Calculated properties

Calculations on monoclinic K$_2$NaFeH$_6$ [C2/c] with HSE yield a theoretical E$_{gap}$ of 3.19 eV. With r²SCAN+rVV10 shifted to the HSE06 gap, we obtain for K2NaTaTe4 [I-42m] a RI (long-wavelength limit) of 2.51, an electronic dielectric constant of 6.32, a n(589 nm) of 3.05, a birefringence in the long-wavelength limit of 0.019, a birefringence at a wavelength of 589 nm of 0.071 and a photon energy at which the direct absorption coefficient reaches 1 μm⁻¹ of 1.73 eV. With HSE, we obtain for Rb2PaF7 [C2/c] a theoretical E$_{gap}$ of 6.40 eV. Calculations on orthorhombic TlSrBr$_2$Cl [Cmcm] with r²SCAN+rVV10 yield an electron band mass of 0.58 mₑ. Calculations on FeMoO4F [C2/c] with r²SCAN+U yield a mean Bader charge on iron atoms of 2.09 e, a mean Bader charge on molybdenum atoms of 2.80 e, a mean Bader charge on oxygen atoms of -1.04 e and a mean Bader charge on fluorine atoms of -0.74 e. With r²SCAN, we obtain for Cu2NiGeS4 [C2] a formation enthalpy of -0.43 eV per atom. Calculations on orthorhombic Ag$_7$Au$_2$In$_2$Sn [Imm2] with r²SCAN yield a mean ε2 over 800–2500 nm (interband only, no Drude term) of 52. With HSE, we obtain for monoclinic K$_3$InPa$_2$Te$_6$ [C2/m] a theoretical smallest valence-to-conduction band separation at the same k-point of 1.10 eV. With HSE, we obtain for NaAlGe [P4/nmm] a theoretical E$_{gap}$ of 0.00 eV. With r²SCAN, we obtain for tetragonal La$_2$Ir$_4$SnGe$_3$ [P$\bar{4}$m2] an electronic density of states N(E$_F$) with SO coupling of 0.45 per eV per atom. Calculations on layered Li$_2$MnO$_3$ [C2/m] with r²SCAN+U yield an electron band mass of 8.30 mₑ. With HSE, we obtain for cubic Ba$_2$CoTeO$_6$ [Fm$\bar{3}$m] a max. abs. magnetic moment per Co atom (within atomic spheres) of 2.65 μB. Calculations on ε1-Cu3Ge [Pmmn] with r²SCAN yield a R at λ = 450 nm of 59 %, a R at λ = 550 nm of 52 %, a R at λ = 633 nm of 50 % and a R at λ = 650 nm of 49 %. With r²SCAN, we obtain for rhombohedral Ca$_2$In$_{17}$ [R$\bar{3}$m] a Drude plasma frequency of 4.53 eV, a Fermi-surface rms average of v$_F$ of 7.49 ×10⁵ m/s, a bulk resistivity × electron mean free path of 19.0 ×10⁻¹⁶ Ω m², a lowest plasma frequency ω$_p$ of 4.44 eV, an ω$_p$,max of 4.71 eV and a resistivity–mean free path product along the best axis of 17.9 ×10⁻¹⁶ Ω m². Calculations on triclinic Rb$_2$ZnCo$_3$F$_{12}$ [P$\bar{1}$] with r²SCAN+U yield a theoretical smallest valence-to-conduction band separation at the same k-point of 0.64 eV. Calculations on orthorhombic Ca$_4$Pt$_3$Ag [Pmm2] with r²SCAN yield a ⟨V$_{Bader}$⟩(Ca) of 14.2 Å^3, a ⟨V$_{Bader}$⟩(Pt) of 33.6 Å^3 and a ⟨V$_{Bader}$⟩(Ag) of 30.8 Å^3.